Calculated properties

| Compound | Case | Functional | min. Li bond length (most stable DW site) [Å] | Li Bader charge at the energetically favoured wall site [e] | Shortest bond length of Li in the energetically favoured domain [Å] | net Bader charge of Li in the lower-energy domain [e] |
|---|---|---|---|---|---|---|
| Li_Al at the 180° domain wall parallel to (10-10) in hexagonal wurtzite AlN | the zigzag inversion boundary IDB*, charge -2, one defect per 185 Å² of wall | r2SCAN+rVV10 | 1.98 | 0.87 | 2.02 | 0.87 |